Simulation summary

r²SCAN predicts that AgAuZn4 (C2/m) has an interband part of Im ε(ω) at a photon energy of 3 eV of 13 and an interband part of Im ε(ω) at a photon energy of 5 eV of 3.1.
r²SCAN+rVV10 gives PdInTe₄ (C2/m) a stiffness matrix element C11 of 96.9 GPa, a stiffness matrix element C12 of 29.0 GPa, a stiffness matrix element C13 of 49.1 GPa, a stiffness matrix element C22 of 102 GPa, a stiffness matrix element C23 of 41.7 GPa and a stiffness matrix element C33 of 62.4 GPa.
r²SCAN gives Rb2NaHoF6 (Fm-3m) an average electron effective mass of 0.51 m_0.
r²SCAN gives Pd₂PtBi (Pmma) a heat of formation of -0.17 eV per atom.
r²SCAN+rVV10 gives BaZn (P6₃/mmc) a Zn–Zn nearest-neighbor distance of 2.69 Å and a minimum barium–zinc bond distance d_min of 3.40 Å.
r²SCAN+rVV10 gives Cu2TaS4 (P-42m) a minimum tantalum–sulfur bond distance d_min of 2.29 Å and a minimum copper–sulfur bond distance d_min of 2.30 Å.
r²SCAN predicts that Sc2CrSi2 (C2/m) has a principal component of the electric field gradient at the chromium site of -1.11 ×10²¹ V/m², a η of the EFG at Cr of 0.53, a magnitude of the Cr quadrupole coupling constant of 4.01 MHz and a frequency of the uppermost Cr NQR line of 2.10 MHz.
r²SCAN gives Ba₂RhPdGa₆ (R3̄m) a DOS at the Fermi level of 0.35 per eV per atom.